Simulation summary

## Zr6PdBi2 in P-62m
r2SCAN meta-GGA results
R(450 nm): 47 %
R(550 nm): 50 %
R(633 nm): 55 %
R(650 nm): 54 %

## Zr5Ta in Cm
r2SCAN meta-GGA results
distance between the nearest zirconium and tantalum atoms: 2.95 Å
distance between nearest zirconium atoms: 3.03 Å